First-principles data

formula & system & method & remark & result \\
\hline
SiH$_3$SiH$_2$* dissociation to SiH$_3$* + SiH$_2$* on Mo$_5$Si$_3$(110)-Si & - & rev-vdW-DF2 & this method missed its lab check & activation barrier from the adsorbed reactant 0.34 eV \\
the reaction Si3H8* → SiH3SiH2* + SiH3* on Si-terminated C54-TiSi2(111) precovered with 3.7 N(CH3)2 per nm² & 1.36 nm² cell & optB88-vdW//rev-vdW-DF2 & the same calculation in rev-vdW-DF2 missed its lab check on clean surfaces' barriers; an adsorbed state may be short-lived; it may split as it lands; the layer rearranges into a higher form than its reference, and a lower one may exist; a lower path, on which other bonds change too, may exist & activation barrier from the adsorbed reactant 1.37 eV \\
SiH$_2$Cl$_2$* → SiH$_2$Cl* + Cl* on Si-terminated CoSi$_2$(111) with 3.4 EtCp nm⁻² preadsorbed & surface cell area 1.49 nm² & optB88-vdW//rev-vdW-DF2 & the same calculation in rev-vdW-DF2 missed its lab check on clean surfaces' barriers; the layer has a lower arrangement that the search missed; only an estimate, as no saddle converged & activation barrier from the adsorbed reactant 2.20 eV; energy of the transition state relative to the gas-phase reactant 1.66 eV \\
the reaction Al(N(CH3)2)I* → AlI* + N(CH3)2* on Al/Cu-terminated θ-CuAl2(101) & - & rev-vdW-DF2 & this method missed its lab check & activation barrier from the adsorbed reactant 0.66 eV \\
splitting of surface-bound N$_2$H$_4$ into 2 surface-bound NH$_2$ fragments on ruthenium(0001) with a pre-existing oxygen coverage of 5.9 atoms per nm² & surface cell area 1.02 nm² & rev-vdW-DF2 & this method missed its lab check on clean surfaces' barriers & activation barrier from the adsorbed reactant 0.40 eV; reverse activation barrier from the separately adsorbed products 1.46 eV; energy of the transition state less that on the clean surface, both relative to the gas -0.03 eV \\
the reaction MoO2Br2* → MoOBr2* + O* on Si-terminated tetragonal MoSi2(112) precovered with 4.0 N(CH3)2 per nm² & 1.24 nm² cell & optB88-vdW//rev-vdW-DF2 & the same calculation in rev-vdW-DF2 missed its lab check on clean surfaces' barriers; the surface itself rearranges & activation barrier from the adsorbed reactant 0.31 eV; energy of the transition state less that on the clean surface, both relative to the gas 0.34 eV \\
dissociation of Si$_3$H$_8$* into SiH$_3$SiHSiH$_3$* and H* on the Si-terminated Mo$_3$Si(110) surface precovered with 8.9 Si atoms/nm² & surface cell area 1.35 nm² & RPBE//rev-vdW-DF2 & the barrier may be too low, as DFT didn't follow the whole path; the reactant is unbound in this method, so this means little & activation barrier from the adsorbed reactant 0.71 eV \\
the reaction Hf(MeCp)(CH3)* → Hf(MeCp)* + CH3* on Si-terminated HfSi(210) (axes b < c < a) & - & r2SCAN+rVV10//rev-vdW-DF2 & the same calculation in rev-vdW-DF2 missed its lab check & activation barrier from the adsorbed reactant 1.60 eV \\
surface Ni(CH$_2$CHCH$_2$)$_2$ splitting into Ni(CH$_2$CHCH$_2$) and CH$_2$CHCH$_2$, all adsorbed, on Ni/Si-terminated NiSi(111) precovered with 5.2 CH$_3$ per nm² & surface cell area 1.16 nm² & optB88-vdW//rev-vdW-DF2 & the same calculation in rev-vdW-DF2 missed its lab check on clean surfaces' barriers; the saddle has no imaginary mode on a rigid slab; the surface itself rearranges; the layer rearranges into a higher form than its reference, and a lower one may exist; getting through the layer probably has a higher barrier; the saddle is mainly another motion than the bond's breaking & activation barrier from the adsorbed reactant 0.65 eV; energy of the transition state relative to the gas-phase reactant 0.00 eV \\
the reaction SiHI2* → SiHI* + I* on Si/Ti-terminated Ti5Si3(0001) & - & r2SCAN+rVV10//rev-vdW-DF2 & the same calculation in rev-vdW-DF2 missed its lab check; run without spin, with rev-vdW-DF2's change with spin added; the program warned about an electronic state; further bonds break past the saddle & activation barrier from the adsorbed reactant 0.82 eV \\
reaction MoO2(acac)2* → MoO2(acac)* + acac* on Mo(110) precovered with 14.3 Zn per nm² & 1.75 nm² cell, acac: acetylacetonate & r2SCAN+rVV10//rev-vdW-DF2 & the same calculation in rev-vdW-DF2 missed its lab check on clean surfaces' barriers; DFT didn't follow the whole path & activation barrier from the adsorbed reactant 1.05 eV; energy of the transition state relative to the gas-phase reactant -1.33 eV \\
RhCl(CO)$_2$(ads) → Rh(CO)$_2$(ads) + Cl(ads) on Si-terminated RhSi(011), MnP structure with axes b < a < c, at an I precoverage of 7.6 nm⁻² & surface cell area 1.58 nm² & r2SCAN+rVV10//rev-vdW-DF2 & the same calculation in rev-vdW-DF2 missed its lab check on clean surfaces' barriers; the saddle is mainly another motion than the bond's breaking & activation barrier from the adsorbed reactant 1.24 eV \\
decomposition of adsorbed SiH$_3$CH$_3$ to adsorbed CH$_3$ and SiH$_3$ over Co/Si-terminated CoSi(100) with 13.7 preadsorbed silicon atoms per square nanometer & surface cell area 1.17 nm² & optB88-vdW//rev-vdW-DF2 & the same calculation in rev-vdW-DF2 missed its lab check on clean surfaces' barriers & activation barrier from the adsorbed reactant 1.86 eV; reverse activation barrier from the separately adsorbed products 2.97 eV; energy of the transition state relative to the gas-phase reactant 1.44 eV \\
HCOOH* → HCOO* + H* on Rh(211) precovered with 5.6 Cl/nm² & surface cell area 1.07 nm² & optB88-vdW//rev-vdW-DF2 & the same calculation in rev-vdW-DF2 missed its lab check on clean surfaces' barriers & activation barrier from the adsorbed reactant 0.64 eV; reverse activation barrier from the separately adsorbed products 0.73 eV; energy of the transition state less that on the clean surface, both relative to the gas 0.63 eV \\
the reaction Al(N(CH3)2)3* → Al(N(CH3)2)2* + N(CH3)2* on Al/Ni-terminated NiAl(110) precovered with 1.2 iPr-amd per nm² & 1.64 nm² cell, iPr-amd: N,N'-diisopropylacetamidinate & rev-vdW-DF2 & this method missed its lab check on clean surfaces' barriers & activation barrier from the adsorbed reactant 0.82 eV; energy of the transition state less that on the clean surface, both relative to the gas 1.05 eV \\
the reaction CH3CH2I* → CH2CH2I* + H* on Ir(111) precovered with 1.9 hfac per nm² & 1.61 nm² cell, hfac: hexafluoroacetylacetonate & RPBE//rev-vdW-DF2 & the reactant is unbound in this method, so this means little & activation barrier from the adsorbed reactant 0.74 eV \\